{"compound": "RuNiAl2", "space_group": "P4/mmm", "method": "PET-OMat-S (machine-learned potential)", "frequency of the lowest Γ-point optical mode (negative values denote imaginary frequencies) [cm-1]": 160.7}
{"compound": "SnZnO2", "space_group": "P4mm, no. 99", "method": "vdW-DF-cx", "frequency of the lowest Γ-point optical mode (negative values denote imaginary frequencies) [cm-1]": 147.0}
{"compound": "Mo3Ag", "space_group": "Pm-3m, no. 221", "method": "GGA-PBE", "frequency of the lowest Γ-point optical mode (negative values denote imaginary frequencies) [cm-1]": 141.5}
{"compound": "WS2", "system": "sheet, +0.5% uniaxial strain in its plane, at right angles to a shortest lattice vector", "method": "GGA-PBE", "frequency of the lowest Γ-point optical mode (negative values denote imaginary frequencies) [cm-1]": 287.4}
{"compound": "NiCuZn2", "space_group": "Pmmm, no. 47", "method": "r²SCAN", "frequency of the lowest Γ-point optical mode (negative values denote imaginary frequencies) [cm-1]": 137.7}
{"compound": "YScN2", "space_group": "P4/mmm, no. 123", "system": "uniaxial ε_[110] = +1.6%, ε⊥ = 0", "method": "PET-MAD-S 1.6 (machine-learned potential)", "frequency of the lowest Γ-point optical mode (negative values denote imaginary frequencies) [cm-1]": -68.11}
{"compound": "C", "system": "sheet, uniaxially strained in-plane by +1%, normal to a shortest lattice vector", "method": "AIREBO (force field)", "frequency of the lowest Γ-point optical mode (negative values denote imaginary frequencies) [cm-1]": 514.9}
{"compound": "half-Heusler LiMgP", "space_group": "F-43m, no. 216", "system": "+0.5% [110] uniaxial strain", "method": "GGA-PBEsol", "frequency of the lowest Γ-point optical mode (negative values denote imaginary frequencies) [cm-1]": 303.6, "relative permittivity εr (electronic contribution, averaged over directions)": 7.024, "polarization-averaged long-wavelength refractive index": 2.650}
{"compound": "rock-salt YSe", "space_group": "Fm-3m", "system": "-3% biaxial strain in the (001) plane, other dimensions held", "method": "GGA-PBEsol", "frequency of the lowest Γ-point optical mode (negative values denote imaginary frequencies) [cm-1]": 209.1}
{"compound": "InGaPSb", "space_group": "R3m, no. 160", "system": "(0001) in-plane biaxial strain of -1.5%", "method": "PET-OMAD-S (machine-learned potential)", "frequency of the lowest Γ-point optical mode (negative values denote imaginary frequencies) [cm-1]": 32.84}
{"compound": "SiGe", "space_group": "Pmm2", "system": "-1.5% biaxial strain in the (001) plane", "method": "LDA", "frequency of the lowest Γ-point optical mode (negative values denote imaginary frequencies) [cm-1]": 69.37}
{"compound": "WC-type NbN", "system": "(0001) in-plane biaxial strain of -1.6%", "method": "GGA-PBE", "frequency of the lowest Γ-point optical mode (negative values denote imaginary frequencies) [cm-1]": 524.3}
{"compound": "HfZrO4", "space_group": "P-4m2", "method": "r²SCAN", "frequency of the lowest Γ-point optical mode (negative values denote imaginary frequencies) [cm-1]": 81.19}
{"compound": "MgScAlO4", "space_group": "R3m, no. 160", "system": "at 2 GPa", "method": "rigid-ion Morse (force field)", "frequency of the lowest Γ-point optical mode (negative values denote imaginary frequencies) [cm-1]": 149.2}
{"compound": "GeBiSbTe4", "space_group": "I-4m2, no. 119", "method": "PET-OMAD-S (machine-learned potential)", "frequency of the lowest Γ-point optical mode (negative values denote imaginary frequencies) [cm-1]": -82.37}
{"compound": "In2PAs", "space_group": "P3m1, no. 156", "method": "GGA-PBE", "frequency of the lowest Γ-point optical mode (negative values denote imaginary frequencies) [cm-1]": 43.76}